Simulation summary

Compound & Symmetry & System & Method & Remark & Result \\
\hline
GeSe & - & sheet & HSE06 & doubtful & EA 3.11 eV \\
Sr$_2$Al$_3$Sn & R$\bar{3}$m, no. 166 & point defect Ca$_{\mathrm{Sr}}$, 1 of 8 replaced & N12-SX & - & mean density of states in a window of roughly ±0.4 eV centred on E$_F$ 0.337 states/eV per atom \\
BiSeO3Cl & P212121 & neutral F interstitial, 24-atom cell & r2SCAN & - & maximum host-atom displacement Δr$_{max}$ 0.522 Å \\
MgCd$_2$Zn$_5$O$_8$ & Pm, no. 6 & neutral point defect v$_{\mathrm{Zn}}$ (site 3 of 5), 32-atom host supercell, chemical potentials taken from the elemental phases & SevenNet-0+D3(BJ) (machine-learned potential) & - & ΔE$_f$ 5.77 eV \\
huanzalaite (MgWO$_4$) & - & point defect Na$_{\mathrm{Mg}}$, 1 of 4 replaced & M08-SO & - & theoretical highest occupied to lowest unoccupied eigenvalue gap 3.963 eV; M$_{tot}$ per cell 1 Bohr magnetons; highest spin moment of any atom 0.423 Bohr magnetons \\
Ba2UMnO6 & Fm-3m & - & LDA+U & - & highest spin moment of any atom 4.463 Bohr magnetons \\
Pt$_2$NiCu$_5$ & Pmmm, no. 47 & neutral point defect Cu$_{\mathrm{Pt}}$, 32-atom host supercell, chemical potentials taken from the elemental phases & HSE06 & doubtful: it includes the strain energy of another functional's geometry & ΔE$_f$ 0.56 eV \\
La5As4Bi & R-3m & - & HSE06 & - & mean density of states in a window of roughly ±0.2 eV centred on E$_F$ 0.108 states/eV per atom \\
Zr5Ru & P4/mmm & Y substituting for Zr (site 3 of 3), 1 in 20 & optB86b-vdW & doubtful: it includes the strain energy of another functional's geometry & substitution energy 0.49 eV \\
A15 Mo$_3$Ir & - & point defect Ce$_{\mathrm{Mo}}$, 1 of 24 replaced & PBEsol & - & substitution energy 1.13 eV \\
SrCuNiP$_2$ (100) & I$\bar{4}$m2, no. 119 & 6.0 Å thick film & PBEsol & - & vacuum work function 3.62 eV \\
MgCu$_5$ & P6/mmm, no. 191 & point defect Zn$_{\mathrm{Mg}}$, 1 of 6 replaced & MS-B86bl & doubtful: it includes the strain energy of another functional's geometry & substitution energy 0.96 eV \\
ScNi$_2$P$_2$ & P$\bar{3}$m1, no. 164 & point defect Ta$_{\mathrm{Sc}}$, 1 of 6 replaced & HSE06 & - & substitution energy 1.18 eV \\
SnGe$_{13}$ & P1, no. 1 & neutral point defect v$_{\mathrm{Ge}}$ (site 2 of 13), periodic cell with 28 atoms & r2SCAN+rVV10 & - & mean density of states in a window of roughly ±0.4 eV centred on E$_F$ 0.186 states/eV per atom \\
YbAl$_3$ & - & (311) slab, ~8 Å thick & r2SCAN & - & mean density of states in a window of roughly ±0.2 eV centred on E$_F$ 0.793 states/eV per atom \\
Ti$_3$VC$_2$P$_2$ & P3m1, no. 156 & - & rev-vdW-DF2 & - & mean density of states in a window of roughly ±0.4 eV centred on E$_F$ 0.475 states/eV per atom \\